Computed values

Compound, Symmetry, System, Method, Remark, Result, lab value
SnSc₂As, R-3m, -, DFT-PBEsol, -, lowest ω_opt(Γ) (< 0 if imaginary) 104.0 cm^-1, -
NbCu3, P4/nmm, on the lattice of NbAu3, DFT-r2SCAN, -, lowest ω_opt(Γ) (< 0 if imaginary) 35.04 cm^-1, -
ZnCoTi, Cmcm, at the lattice parameters of ZrCoZn, DFT-r2SCAN, -, lowest ω_opt(Γ) (< 0 if imaginary) 95.29 cm^-1, -
AlIn₃P₄, Pm, -, CHGNet 0.3.0 (machine-learned potential), -, lowest ω_opt(Γ) (< 0 if imaginary) 20.78 cm^-1, -
Al₈CdCaO₁₄, C2, [010] axis strained uniaxially by +0.75%, DFT-r2SCAN, -, lowest ω_opt(Γ) (< 0 if imaginary) 103.6 cm^-1; ⟨ε∞⟩ 2.777; long-wavelength index of refraction (isotropic average) 1.667, -
AuBaO₂, P6₃/mmc, shear strain of +1.12% between the [0001] and [11-20] directions, MACE-MPA-0 (machine-learned potential), -, lowest ω_opt(Γ) (< 0 if imaginary) 28.09 cm^-1, -
AlNiSb, F-43m, -, DFT-PBEsol, -, lowest ω_opt(Γ) (< 0 if imaginary) 204.0 cm^-1, -
VScO₄, P2/c, -, PET-OMAD-S (machine-learned potential), -, lowest ω_opt(Γ) (< 0 if imaginary) 97.19 cm^-1, -
chalcopyrite ZnSiN₂, -, (110) in-plane biaxial strain of -1%, DFT-r2SCAN, -, lowest ω_opt(Γ) (< 0 if imaginary) 185.1 cm^-1; ⟨ε∞⟩ 4.832; long-wavelength index of refraction (isotropic average) 2.198, "ZnSiN2 (Pna21): refractive index = 2.205 (film, at 676.4 nm, along c, TE max guided mode, assumed to be n_z)"
InGa3PSb3, P3m1, -2% uniaxial strain along [1-100], DFT-r2SCAN, -, lowest ω_opt(Γ) (< 0 if imaginary) 32.66 cm^-1, -
NiPSe₃, C2/m, (001) in-plane biaxial strain of +3.6%, r2SCAN+rVV10, not the ground state, lowest ω_opt(Γ) (< 0 if imaginary) 74.47 cm^-1, -
Sc₃YO₈, Cm, (010) in-plane biaxial strain of +0.8%, DFT-r2SCAN, -, lowest ω_opt(Γ) (< 0 if imaginary) 149.0 cm^-1; ⟨ε∞⟩ 4.330; long-wavelength index of refraction (isotropic average) 2.081, -